Computed values

- HfO₂ (space group Pca2₁), +1.5% shear strain between [100] and [010]: PBE average electron effective mass 1.94 mₑ
- ordered Zr₀.₅Ti₀.₅O₂ (space group P4/mmm): LDA (remark: doubtful) average electron effective mass 0.94 mₑ
- Ge5SSeTe3 (space group Cm), +3% uniaxial strain along [010]: PBE average electron effective mass 0.19 mₑ
- ordered Mg₀.₂Zn₀.₈O (space group R3m), -1.5% biaxial strain in the (0001) plane: PBE average electron effective mass 0.18 mₑ
- Li₂HgI₄ (space group I-4): MS2 average electron effective mass 0.51 mₑ
- Cd2BeS2Se (space group P3m1): PBE average electron effective mass 0.14 mₑ
- Ta₂O₅ (space group Pmm2): r2SCAN average electron effective mass 0.59 mₑ
- ScSb2FeO6 (space group R3m): r2SCAN (remark: doubtful) average electron effective mass 3.10 mₑ